YZrN2 (yttrium zirconium nitride) (R-3m) by r2SCAN meta-GGA -> net magnetization 0.00 μ_B/atom
PtO (platinum oxide) (P42/mmc) by r2SCAN meta-GGA -> net magnetization 0.00 μ_B/atom
Ca2TiIrO6 (calcium titanium iridium oxide) (P21/c) by r2SCAN meta-GGA -> net magnetization 0.10 μ_B/atom
AgHf8Zr7O32 (P1) by r2SCAN meta-GGA (remark: the magnetic order is undecided) -> net magnetization 0.02 μ_B/atom
BaAuO2 (barium gold oxide) (C2/m) by r2SCAN meta-GGA -> net magnetization 0.00 μ_B/atom
ThSc2Fe9 (R-3m) by r2SCAN meta-GGA -> net magnetization 1.54 μ_B/atom
Y2Fe2Ga2C (yttrium iron gallium carbide) (C2/m) by r2SCAN meta-GGA -> net magnetization 0.00 μ_B/atom
SrScPt intermetallic (P4/nmm) by r2SCAN+rVV10 -> net magnetization 0.00 μ_B/atom
SmMoO4Br (C2/m) by r2SCAN+rVV10 (remark: 4f moments left out) -> net magnetization 0.00 μ_B/atom
ordered Hg0.25Cd0.75Te (P-43m) by r2SCAN+rVV10 -> net magnetization 0.00 μ_B/atom
Pd5S2 (palladium sulfide) (C2/c) by r2SCAN+rVV10 -> net magnetization 0.00 μ_B/atom
Ba4Mo3O10 (I4/mmm) by r2SCAN+U -> net magnetization 0.00 μ_B/atom
Y3CdO (yttrium cadmium oxide) (Pm-3m) by r2SCAN+rVV10 -> net magnetization 0.00 μ_B/atom
Co4AlGe3 (cobalt aluminum germanide) (R3) by DFT (PBEsol) -> net magnetization 0.12 μ_B/atom
Sr2PdO3 (strontium palladium oxide) (Immm) by HSE06 hybrid DFT -> net magnetization 0.00 μ_B/atom
BaCaCu intermetallic (Cmcm) by r2SCAN+rVV10 (remark: the magnetic order is undecided) -> net magnetization 0.04 μ_B/atom